DFT results

With DFT (r2SCAN), we obtain for Ge(Ga)-Zn(Ga) in β-gallium oxide (net charge 0, at the Ga lattice position having 4 O atoms 1.84 to 1.87 Å away) a Bader charge of Ga (one atom 4.6 Å from the defect's centre) of 1.91 e.
Calculations on a surface Ga atom (bonded to 4 N, and to Al of the adsorbate; 1.1 Å below the adsorbate-free surface's top heavy atom) beside reacted AlMe3 (split into CH3Al (on Ga and N) and 2 × CH3 (on Ga)) on bare GaN(10-10) (coverage 1.01 per nm²) with r2SCAN on r2SCAN+rVV10 geometries (remark: other products may be lower) yield a Bader charge of Ga (ground state) of 1.56 e and a Bader charge of Ga (with the core hole, counting its charge) of 1.87 e.
With DFT (r2SCAN), we obtain for the point defect Mo(Ga) in zinc-blende gallium phosphide (charge -1, atom: Ga with 4 P at 2.36 to 2.37 Å, 3.8 Å from the defect) a Bader charge of Ga (ground state) of 0.77 e and a change in the Bader charge of Ga (from the perfect crystal) of -0.03 e.
Calculations on S(As)-Vac(Ga) in zinc-blende gallium arsenide (charge -2, atom: Ga with 1 S at 2.37 Å and 3 As at 2.45 to 2.46 Å, 2.4 Å from the defect) with DFT (r2SCAN) yield a Bader charge of Ga (ground state) of 0.78 e and a change in the Bader charge of Ga (from the perfect crystal) of 0.11 e.